Calculated properties

[PW6B95-D3(BJ)//ωB97X-D3(BJ)] gas-phase oxidative addition Rh(C2H4)Cp + H2 → RhH2(C2H4)Cp (remark: the same calculation in ωB97M-V missed its lab check on activation energies): 298 K enthalpy of the transition structure for elementary step 2 of 2 on the singlet PES relative to infinitely separated reactants = -58.4 kJ mol⁻¹